DFT results

Q: What does r²SCAN+rVV10 give for the (100) surface of KC6HO4Cl2·2H2O (P21/c) (ending in half a plane of H over O)?
A: The E_surf is 0.2 J/m².

Task: estimate the r²SCAN result for orthorhombic Mg2GeO4 (010) (Pnma) (a half layer of Mg termination above O).
Answer: E_surf 1.5 J/m²

Task: estimate the r²SCAN result for tetragonal PdSe (121) (P42/m) (Se termination above Se and Pd).
Answer: E_surf 0.7 J/m²

Task: estimate the r²SCAN+U result for the (10-11) surface of La3MnGa5O14 (P321) (ending in half a plane of Ga over 2 O).
Answer: E_surf 1.4 J/m²

Task: estimate the r²SCAN+rVV10 result for monoclinic Ca2GaGeP (10-1) (P21/m) (Ge termination above Ca).
Answer: E_surf 0.8 J/m²

Q: What does r²SCAN give for triclinic Sr13Rh2 (10-3) (P-1) (Sr termination above Sr11Rh2)?
A: The E_surf is 0.4 J/m².

Q: What does r²SCAN+U give for the (10-14) surface of calcite-type VBO3 (R-3c) (ending in O over VBO)?
A: The E_surf is 1.0 J/m².

Task: estimate the r²SCAN result for monoclinic KBiP2S6 (001) (P21) (a half layer of K termination above S).
Answer: E_surf 0.2 J/m²

Q: What does r²SCAN give for tetragonal BeGeP2 (101) (I-42d) (a half layer of P termination above Be)?
A: The E_surf is 1.3 J/m².

Task: estimate the r²SCAN result for the (102) surface of HgBeS2 (I-42d) (ending in S over Hg2Be2S2).
Answer: E_surf 0.4 J/m²

Task: estimate the r²SCAN result for N-Nb2O5 (30-1) (O termination above NbO2).
Answer: E_surf 0.9 J/m²

Q: What does r²SCAN give for the (10-11) surface of TiTaC2 (R-3m) (ending in half a plane of Ti over C)?
A: The E_surf is 3.2 J/m².

Task: estimate the r²SCAN result for orthorhombic YRhGe (100) (Pnma) (a half layer of Y termination above Rh).
Answer: E_surf 1.6 J/m²

Task: estimate the r²SCAN result for the (100) surface of FeB-type YPt (Pnma) (ending in Pt over Y).
Answer: E_surf 1.3 J/m²

Q: What does r²SCAN+U give for the (100) surface of Sr2CoGe2O7 (P-421m) (ending in half a plane of CoO over O)?
A: The E_surf is 1.2 J/m².

Q: What does r²SCAN+rVV10 give for the (0001) surface of La3MgBi5 (P63/mcm) (ending in half a plane of MgBi2 over La3Bi3)?
A: The E_surf is 0.7 J/m².